* anatase titania, Cu_Ti, charge +2, spin 5/2, about Cs symmetry, nucleus: Cu with 6 O at 1.93 to 2.01 Å, part of the defect and with the most spin: r2SCAN on HSE06 geometries (remark: not checked against measurements; a lower, rearranged state exists) CQ(⁶³Cu) -6.80 MHz
* ZnO (zinc(II) oxide), Cu_Zn–H_i center, charge +1, spin 1/2, about Cs symmetry, nucleus: Cu with 3 O at 1.84 to 1.90 Å and 1 H at 1.99 Å, part of the defect and with the most spin: HSE06 hybrid DFT (remark: not checked against measurements; rough, as it's sensitive to the k-mesh) CQ(⁶³Cu) 31.9 MHz, asymmetry parameter η 0.87